{"compound": "BiRh3Te2", "space_group": "Cmcm", "system": "(310) surface", "method": "r2SCAN+rVV10", "surface energy per unit area [J/m2]": 0.85}
{"compound": "NbGa2Al", "space_group": "I4/mmm", "system": "(112) surface", "method": "r2SCAN", "surface energy per unit area [J/m2]": 1.53}
{"compound": "(122) triclinic Bi₂B₃Br₃ surface", "space_group": "No. 1", "method": "r2SCAN+rVV10", "surface energy per unit area [J/m2]": 0.18}
{"compound": "(100) monoclinic MnSbS₂Br surface", "space_group": "No. 12", "method": "r2SCAN+U+rVV10", "surface energy per unit area [J/m2]": 0.40}